Simulation summary

[r2SCAN] K2CdTiO4 in I-4, +3.38% shear strain between [001] and [110]: electron effective mass = 0.69 m0
[r2SCAN] Ni6AlS2 in I4mm: ρ = 6.713 g cm⁻³, average nearest-neighbor distance = 2.255 angstrom, cell length a = 3.502 angstrom, c-axis length = 17.89 angstrom, d_avg (S site to first-shell neighbours) = 2.304 angstrom
[HSE06] PtCo3Ni in R3m, +0.75% uniaxial strain along [010]: electronic DOS in a window of about ±0.2 eV centered on the Fermi energy = 0.300 states/eV per atom, spin polarization near the Fermi level = -15.25 %, highest spin moment of any atom = 2.244 μ_B, E_strain = -1.573 meV per atom, uniaxial stress σ (positive in tension) = -0.576 GPa
[PET-MAD-S 1.6 (machine-learned potential)] Hf1 K2 O6 Po1 in Fm3̄m: vL (polycrystal) = 6.640 km s⁻¹, speed of sound (shear waves, polycrystal) = 3.927 km s⁻¹, Debye temperature from elastic constants = 538.7 K
[PBEsol] Pb2 S5 Zn3 in R3m, P = 4.5 GPa: computed smallest direct gap = 0.825 eV
[PBEsol] MgHf3N4 in I4/mmm, +2.25% uniaxial strain along [001]: electronic DOS in a window of about ±0.2 eV centered on the Fermi energy = 0.193 states/eV per atom, E_strain = 7.841 meV per atom, uniaxial stress σ (positive in tension) = 9.868 GPa
[MVS] Ba5Sb2OTe in P4/mmm: harmonic average of the effective mass of holes over crystal directions = 0.336 m0
[PET-MAD-S 1.6 (machine-learned potential)] NaLuRhSb in P-42m: largest normal-mode wavenumber at the simulation cell's Brillouin-zone center = 282.1 cm^-1, ΔE vs. F4̄3m order = 85.34 meV per atom
[HSE06] Co1 Ru3 Sc2 in R3̄m, +2% [0001] uniaxial strain, lateral dimensions fixed: electronic DOS in a window of about ±0.2 eV centered on the Fermi energy = 0.424 states/eV per atom, spin polarization near the Fermi level = -22.09 %, highest spin moment of any atom = 1.884 μ_B
[TASK] Si2C3 in C2/m: harmonic average of the effective mass of holes over crystal directions = 0.375 m0
[PBEsol+DMFT] Nb3 O9 Pb2 Sn1 in Cmmm, [100]–[001] shear strain: +3.38%: computed band-gap energy = 0.0 eV
[HSE06+D3(BJ)] Br3 C3 N3 in C2/c: B0 = 12 GPa